Simulation summary

| crystal | space group | functional | result |
|---|---|---|---|
| GeGa4STe6 | P-3m1 | r²SCAN | D(E) averaged from about 0.4 eV below to about 0.4 eV above E_F 0.347 states/eV per atom |
| Cr2Ni5Pt | I4/mmm | rev-vdW-DF2 | D(E) averaged from about 0.4 eV below to about 0.4 eV above E_F 1.272 states/eV per atom; largest local spin magnetic moment μ_spin 2.299 μ_B |